First-principles data

compound	symmetry	case	theory	theoretical E_gap [eV]	experiment
Sr3AgIn	-	(001)-oriented film, ~11 Å thick ({110} of the parent tetragonal lattice), outermost In replaced by Sn	HISS	0.0	-
hexagonal ScAl2 (11-20) surface	P6/mmm	6.7-Å-thick slab	LDA	0.0	bulk ScAl2 (C15 (Cu2Mg type), Fd-3m): band gap 0 eV (a metal, no gap)
orthorhombic BeHg2Te3 (100) surface	Cmc2_1	6.5-Å-thick slab	HISS	2.3	-
tetragonal ordered MgIn0.8Al0.2 (110) surface	P4/mmm	8.9-Å-thick slab	HSE06	0.0	-